Crystal & Space group & Case & experiment & Functional & Remark & Ionization potential [eV] \\
\hline
WMo₂S₃Se₃ & - & two-dimensional structure & - & HSE06 hybrid DFT & doubtful & 6.00 \\
In₂BAs₃(112̄0) surface & P3m1 & 4.0 Å thick film & - & PBEsol+D3 & - & 5.15 \\
SiSn(110) surface & F4̄3m & 6.4 Å thick hydrogen-passivated film & - & DFT-LDA & - & 4.69 \\
Cd2SeTe & P3m1 & (11-20) surface, 4.5 Å film & - & DFT (PBE) & - & 5.72 \\
Cd2ZnTe3 & P3m1 & (11-20) surface, 9.0 Å film & - & PBE+D3(BJ) & - & 5.23 \\
wurtzite ZnS(112̄0) surface & P6₃mc & 11.3 Å thick film & ZnS (phase not stated): ionisation energy = 7.5 eV (photothreshold) & HSE06@PBE & - & 6.95 \\
BaSeO₄(100) surface & Pnma & 4.6 Å thick film & - & LAK & - & 7.40 \\
PbF2 & Fm-3m & (111) surface, 13.6 Å film & - & DFT-LDA & - & 6.89 \\
InGaAl2P4 & Cm & (010) surface, 7.9 Å film & - & DFT (PBE) & - & 5.56 \\
Si3H & - & sheet, with Br for the outermost H & - & HSE06 hybrid DFT & - & 5.78 \\
CdCl2-type CdBr₂ & R3̄m & two-dimensional structure, 1-layer-thick film & - & PBE+D3(BJ) & - & 7.21 \\
Ge₃Sn(110) surface & C2/m & 4.0 Å thick hydrogen-passivated film & - & DFT (PBEsol) & - & 5.39 \\
MoCrO₅S & Pm & two-dimensional structure, 2L & - & r2SCAN+rVV10 & doubtful & 8.06 \\
chalcopyrite MgSiAs₂(110) surface & I4̄2d & 4.2 Å thick film & - & PBEsol+D3(BJ) & - & 5.38 \\
In2O3 & Pbcn & (010) surface, 11.0 Å film & In2O3 (Ia-3): ionisation energy = 8.15 eV & BLYP & - & 6.05 \\
MgZnO₂(010) surface & Pmc2₁ & 16.8 Å thick film & - & optB86b-vdW & - & 5.31 \\